Crystal	Symmetry	Case	Functional	Remark	E_f [eV]
In5Sn	R32	neutral Sn-on-In antisite (next to 10 In and 2 Sn), under +2% of biaxial strain in the (0001) plane, 24-atom cell, Sn-rich	PBEsol	-	0.00
Sb₂Te₃	Pnma, orthorhombic	neutral Te vacancy (V_Te) (site 2 of 3), 40-atom host supercell, Sb-rich regime	PBE+D3(BJ)	-	1.42
GeO₈SiZr₂	Cmm2, orthorhombic	neutral O vacancy (V_O) (site 4 of 4), 24-atom supercell, elemental reference states	r²SCAN	doubtful: it includes the strain energy of another functional's geometry	5.05
AlGa₂Sb₃	P3m1, trigonal	neutral Al-on-Sb antisite defect (Al_Sb) (next to 4 Ga), 24-atom supercell, elemental reference states	PBEsol	doubtful	1.40